Simulation summary

We ran ωB97X-D3(BJ) on the gas-phase ligand exchange HfCl4 + SiF4 → HfCl3F + SiClF3 and found that its r(Hf–F) for the bond formed in the first product is 1.89 Å, its Mayer bond order between the newly bonded Hf and F atoms in the first product is 1.05, its Hirshfeld charge of Hf in the first product is 0.76 e, its newly formed Si–Cl bond distance in product 2 is 2.00 Å, its Mayer bond order between the newly bonded Si and Cl atoms in the second product is 1.28 and its Si Hirshfeld charge (product 2) is 0.59 e.

We ran ωB97X-D3(BJ) on the gas-phase proton-transfer reaction HfFI3 + HI → HfI4 + HF and found that its first reactant's reacting Hf–F bond length is 1.88 Å, its Mayer bond order of the reacting Hf-F bond in the first reactant is 1.08, its Hirshfeld charge of Hf in the first reactant is 0.55 e, its d(H–I) of the reacting bond in the second reactant is 1.61 Å and its MBO of the reacting H–I bond in reactant 2 is 0.99.

We ran ωB97X-D3(BJ) on the insertion channel of the gas-phase SiHCl + HfF4 reaction leading to Hf(SiHClF)F3 and found that its first reactant's reacting Hf–F bond length is 1.90 Å, its Mayer bond order of the reacting Hf-F bond in the first reactant is 0.98 and its Hirshfeld charge of Hf in the first reactant is 1.07 e.